| Compound | Symmetry | Functional | Fermi-level density of states [per eV per atom] |
|---|---|---|---|
| Ca₄CdHgPb₂ | #166 | r2SCAN meta-GGA | 0.12 |
| MgZr3P4 | P2/c | r2SCAN meta-GGA | 0.36 |